DFT results

niobium cobalt silicide Nb4CoSi (#124), (211) surface plane, spin-unpolarized by DFT (PBEsol) => E_surf 2.63 J/m^2
Hf-Nb-Mn compound Hf3NbMn8 (#156), (10-10) surface plane by r2SCAN meta-GGA => E_surf 2.10 J/m^2
hafnium copper germanide Hf2CuGe4 (#63), (150) surface plane by r2SCAN meta-GGA => E_surf 1.54 J/m^2
zirconium titanium oxide ZrTi2O (#65), (021) surface plane by r2SCAN meta-GGA => E_surf 1.99 J/m^2
Na-Tl-Bi compound NaTlBi4 (#63), (021) surface plane by r2SCAN+rVV10 (remark: perhaps lowered by a distortion) => E_surf 0.38 J/m^2
Y-Ni-Cu compound Y2Ni2Cu (#71), (001) surface plane, spin-unpolarized by r2SCAN meta-GGA => E_surf 1.30 J/m^2
samarium niobium nitride SmNbN2 (#62), (011) surface plane by r2SCAN meta-GGA => E_surf 1.76 J/m^2
TaNbV2Ni2 (Amm2), (100) surface, no spin by r2SCAN meta-GGA => E_surf 2.71 J/m^2
tantalum cobalt boride TaCo2B2 (#139), (114) surface plane, spin-unpolarized by r2SCAN meta-GGA => E_surf 3.29 J/m^2
lanthanum yttrium scandium oxide La7YSc8O24 (#8), (001) surface plane by r2SCAN meta-GGA => E_surf 1.27 J/m^2
strontium lanthanum nickel boride SrLaNi8B2 (#191), (10-11) surface plane, spin-unpolarized by DFT-LDA => E_surf 1.98 J/m^2
CeAsO (I4/mmm), (102) surface by r2SCAN meta-GGA => E_surf 0.82 J/m^2
Ta2CuGa3 (P63/mmc), (21-30) surface by r2SCAN meta-GGA => E_surf 1.82 J/m^2
Na7Sr8Mn8CoH48 (#1), (01-1) surface plane by r2SCAN meta-GGA (remark: may be polar) => E_surf 0.39 J/m^2
defect chalcopyrite CdGa2Te4, (103) surface plane by r2SCAN+rVV10 => E_surf 0.51 J/m^2
AgCuHgGeTe4 (I-4), (112) surface by r2SCAN+rVV10 => E_surf 0.46 J/m^2
calcium cobalt silicide CaCo3Si2 (#74), (121) surface plane by r2SCAN meta-GGA => E_surf 1.96 J/m^2
rubidium cadmium bromide RbCdBr3 (#62), (101) surface plane by r2SCAN+rVV10 => E_surf 0.27 J/m^2
copper indium aluminum telluride Cu2InAlTe4 (#82), (102) surface plane by r2SCAN+rVV10 => E_surf 0.54 J/m^2
Ta-Nb compound Ta7Nb (#139), (001) surface plane by r2SCAN meta-GGA => E_surf 2.60 J/m^2
sodium barium iodide Na5BaI7 (#63), (001) surface plane by r2SCAN+rVV10 => E_surf 0.30 J/m^2
Ta-Fe-Al compound Ta2FeAl3 (#194), (11-20) surface plane by r2SCAN meta-GGA => E_surf 2.35 J/m^2
lanthanum indium selenide La5InSe4 (#87), (100) surface plane by DFT (PBEsol) => E_surf 0.79 J/m^2
Sc2Cu17 (R-3m), (0001) surface by r2SCAN meta-GGA => E_surf 1.54 J/m^2